DFT results

## monoclinic HfO2 in P21/c, Ru on Hf's site, charge +1, spin 3/2, about C1 symmetry, nucleus: Hf with 7 O at 2.03 to 2.22 Å, 3.18 Å from the atom with the most spin
PBEsol on HSE06 geometries results
remark: hardly checked against measurements for such a metal; the isotropic part lacks core polarization
isotropic component of the ¹⁷⁷Hf hyperfine tensor: 10.2 MHz
¹⁷⁷Hf anisotropic hyperfine parameter b (A∥ = a + 2b): 0.97 MHz